1. Fe3GaSn2 (P6/mmm), neutral Fe vacancy, 36-atom cell, from the pure elements: PET-OMat-S+D3(BJ) (machine-learned potential) formation enthalpy 1.10 eV
2. trigonal intermetallic HfCo<sub>3</sub>Al<sub>2</sub> (P-3m1), neutral vacancy on the Hf sublattice, 36-atom cell, μ<sub>i</sub> = μ<sub>i</sub>(pure element): PET-OMat-S (machine-learned potential) formation enthalpy 3.22 eV
3. monoclinic intermetallic CaMg<sub>8</sub>Rh<sub>4</sub> (C2/m), neutral antisite Mg on the Rh sublattice, 26-atom cell, μ<sub>i</sub> = μ<sub>i</sub>(pure element): optB88-vdW (remark: doubtful: it includes the strain energy of another functional's geometry) formation enthalpy 0.92 eV
4. trigonal intermetallic CoSn<sub>8</sub> (P31m), neutral vacancy on the Sn sublattice (next to 1 Co and 8 Sn), Co-rich limit, 27-atom supercell: vdW-DF (remark: doubtful: it includes the strain energy of another functional's geometry) formation enthalpy -0.18 eV
5. RuIr7 (Fm-3m), neutral Ru vacancy, 32-atom cell, Ir-rich: DFT (r2SCAN) formation enthalpy 1.27 eV
6. orthorhombic intermetallic Co<sub>3</sub>Ni<sub>5</sub> (Pmm2), neutral vacancy on the Co sublattice (site 3 of 3), Co-rich limit, 32-atom supercell: DFT-PBEsol formation enthalpy 1.87 eV
7. triclinic Ba<sub>2</sub>NiTe<sub>4</sub>O<sub>10</sub>Cl<sub>2</sub> (P-1), neutral vacancy on the O sublattice (site 1 of 5), 38-atom cell, μ<sub>i</sub> = μ<sub>i</sub>(pure element): DFT-PBEsol formation enthalpy 2.76 eV
8. tetragonal Heusler FeRh<sub>2</sub>Sn, neutral antisite Fe on the Sn sublattice, 32-atom cell, μ<sub>i</sub> = μ<sub>i</sub>(pure element): DFT (r2SCAN) formation enthalpy 0.95 eV
9. Ti4AlSnC2 (P-6m2), neutral Ti-on-Sn antisite, 32-atom cell, from the pure elements: MS2 (remark: doubtful: it includes the strain energy of another functional's geometry) formation enthalpy 1.28 eV
10. tetragonal intermetallic Pt<sub>5</sub>Ag (P4/mmm), neutral vacancy on the Ag sublattice, Pt-rich limit, 24-atom supercell: DFT-PBEsol (remark: doubtful) formation enthalpy 1.54 eV
11. monoclinic scandium indium gallium oxide ScIn<sub>2</sub>GaO<sub>6</sub> (Cm), neutral interstitial O, 30-atom cell, μ<sub>i</sub> = μ<sub>i</sub>(pure element): DFT-PBEsol formation enthalpy 1.10 eV
12. MgMn2Cl6 (C2/m), neutral Cu interstitial, 36-atom cell, from the pure elements: SevenNet-l3i5 (machine-learned potential) (remark: not the ground state; doubtful: it includes the strain energy of another functional's geometry) formation enthalpy 0.98 eV
13. cubic scandium tin nitride Sc<sub>6</sub>Sn<sub>2</sub>N (Fm-3m), neutral interstitial Sc, 36-atom cell, μ<sub>i</sub> = μ<sub>i</sub>(pure element): DFT (r2SCAN) formation enthalpy 4.33 eV
14. tetragonal intermetallic Mg<sub>3</sub>La<sub>4</sub>Zn (P4/mmm), neutral antisite Zn on the La sublattice (14-fold site), 32-atom cell, μ<sub>i</sub> = μ<sub>i</sub>(pure element): SG4 (remark: doubtful: it includes the strain energy of another functional's geometry) formation enthalpy 1.08 eV
15. monoclinic Ga<sub>2</sub>Al<sub>4</sub>P<sub>3</sub>Sb<sub>3</sub> (Pm), neutral interstitial P, 48-atom cell, μ<sub>i</sub> = μ<sub>i</sub>(pure element): DFT (r2SCAN) formation enthalpy 2.39 eV
16. tetragonal intermetallic Ba<sub>2</sub>CaAu (P4/mmm), neutral vacancy on the Au sublattice, 32-atom cell, μ<sub>i</sub> = μ<sub>i</sub>(pure element): hybrid DFT (HSE06) (remark: doubtful: it includes the strain energy of another functional's geometry) formation enthalpy 1.52 eV
17. tetragonal intermetallic MgY<sub>4</sub>Ga<sub>3</sub> (P4/mmm), neutral antisite Y on the Ga sublattice (site 1 of 3), 32-atom cell, μ<sub>i</sub> = μ<sub>i</sub>(pure element): PET-OMat-S (machine-learned potential) formation enthalpy 2.10 eV
18. monoclinic hafnium titanium molybdenum nitride HfTiMo<sub>2</sub>N<sub>4</sub> (C2/m), neutral vacancy on the Hf sublattice, 32-atom cell, μ<sub>i</sub> = μ<sub>i</sub>(pure element): r2SCAN+SOC (remark: doubtful: it includes the strain energy of another functional's geometry) formation enthalpy 2.56 eV
19. trigonal Pt<sub>5</sub>Se<sub>8</sub>Te<sub>2</sub> (P-3m1), neutral vacancy on the Se sublattice (site 4 of 4), 45-atom cell, μ<sub>i</sub> = μ<sub>i</sub>(pure element): r2SCAN+D3(BJ) formation enthalpy 2.05 eV
20. rhombohedral platinum bismuth selenide PtBi<sub>2</sub>Se (R-3m), neutral vacancy on the Se sublattice, 28-atom cell, μ<sub>i</sub> = μ<sub>i</sub>(pure element): DFT (r2SCAN) formation enthalpy 0.84 eV
21. monoclinic lithium orthotantalate (Li<sub>3</sub>TaO<sub>4</sub>) (P2/c), neutral vacancy on the Li sublattice (site 1 of 6), 48-atom cell, μ<sub>i</sub> = μ<sub>i</sub>(pure element): SCAN (remark: doubtful: it includes the strain energy of another functional's geometry) formation enthalpy 5.24 eV
22. rhombohedral titanium vanadium chromium carbide Ti<sub>2</sub>V<sub>2</sub>CrC<sub>5</sub> (R3m), neutral vacancy on the C sublattice (next to 3 Cr and 3 V), 40-atom cell, μ<sub>i</sub> = μ<sub>i</sub>(pure element): MACE-MPA-0 (machine-learned potential) formation enthalpy -1.04 eV
23. LiCaCl3 (R3c), neutral Ca vacancy, 40-atom cell, from the pure elements: DFT-PBEsol formation enthalpy 9.83 eV
24. triclinic Ga<sub>5</sub>Al<sub>3</sub>P<sub>5</sub>As<sub>3</sub> (P1), neutral vacancy on the Ga sublattice (site 2 of 5), 32-atom cell, μ<sub>i</sub> = μ<sub>i</sub>(pure element): DFT (LDA) (remark: doubtful: it includes the strain energy of another functional's geometry) formation enthalpy 2.79 eV